formula & space group & system & functional & remark & result \\
\hline
SrZr$_{2}$Pt$_{2}$ & I4/mmm, No. 139 & neutral strontium self-interstitial (Sr$_\text{i}$), periodic cell with 25 atoms & r²SCAN+D3(BJ)+SOC & doubtful: the average over energy may be far from the value at the Fermi level itself, and can even change the other way & DOS within ~0.4 eV of E$_{F}$ 0.557 states/eV per atom \\
Ru$_{2}$Al$_{3}$ & I4/mmm, No. 139 & platinum substitutional on aluminum (PtAl) (next to 6 Al and 8 Ru), 6.67% Pt doping & PBEsol & - & DOS within ~0.4 eV of E$_{F}$ 0.281 states/eV per atom \\
RuFeAl2 & Fm-3m & Ge substituting for Al, 1 in 16 & MS-B86bl & doubtful: the cells may differ in a second way, such as a distortion that only some of them made, so their differences needn't come from the stated change & DOS within ~0.4 eV of E$_{F}$ 0.385 states/eV per atom; spin polarization near E$_{F}$ -24.16 %; net μ$_{spin}$ per cell 7.96 μ_B; largest single-site spin moment (m$_{max}$) 1.979 μ_B \\
Pb2ScTaO6 & Pmm2 & Cl substituting for O (site 3 of 5), 16.7% Cl & r2SCAN & - & average bond length at the dopant site (2 nearest neighbors) 2.855 Å; relative change in volume per atom 24.22 % \\
Ca3RhCu & Pmmn & (001) surface, 12.9 Å film & GAM & - & surface energy 0.65 J/m2 \\
Ti$_{2}$Se$_{3}$ & P2$_{1}$/m, No. 11 & (010)-oriented surface, thickness t = 5.3 Å & PBEsol & - & vacuum work function 4.83 eV \\
wolframite-type ferric vanadate & - & (001)-oriented surface, thickness t = 4.8 Å & HISS & not the ground state & IP 9.65 eV \\
PdAl & P213 & Co substituting for Al, 1 in 16 & HSE06 & - & substitution energy 1.70 eV \\
MgNiO$_{3}$ & R$\bar{3}$, No. 148 & neutral oxygen-site vacancy (VO), periodic cell with 40 atoms & r2SCAN & - & net μ$_{spin}$ per cell 2 μ_B; largest single-site spin moment (m$_{max}$) 0.763 μ_B \\
PdCrO$_{4}$ & Cmmm, No. 65 & (010)-oriented surface, thickness t = 9.5 Å & PBEsol & - & vacuum work function 6.01 eV \\
YHOSe & P2$_{1}$/m, No. 11 & (110)-oriented surface, thickness t = 12.5 Å & r²SCAN+D3(BJ) & - & IP 3.87 eV \\
NbRuNiAl & I-4m2 & (100) surface, 8.0 Å film & PBEsol & - & DOS within ~0.2 eV of E$_{F}$ 0.854 states/eV per atom \\
NbV$_{4}$Pt$_{5}$ & P4/mmm, No. 123 & - & LDA & - & DOS within ~0.4 eV of E$_{F}$ 0.838 states/eV per atom \\
TaMo & P4/nmm, No. 129 & - & HSE12s & - & computed band gap E$_{g}$ 0.00 eV \\
vacancy-ordered double perovskite K2TiCl6 & Fm-3m & (111) surface, 22.5 Å film & HSE06 & - & avg. NN distance r$_{NN}$ 2.580 Å; separation of the film's two opposite outermost atomic planes 19.93 Å; shortest interatomic contact 2.314 Å \\
MgGaAs & C2, No. 5 & (100)-oriented surface, thickness t = 3.7 Å & PBEsol & - & IP 4.52 eV \\